Simulation summary

Y3Al5O12 garnet, Rh at the Al position, Wyckoff 16a site, 6-fold coordinated by O, mean neighbour distance 1.92 Å by r²SCAN with HSE06 band edges (remark: a further charge may be stable) → lowest stable charge state -2 e
Mg3CdTe4 [P-43m], Ru on Cd's site, an ordered alloy by DFT-HSE06 → lowest stable charge state -1 e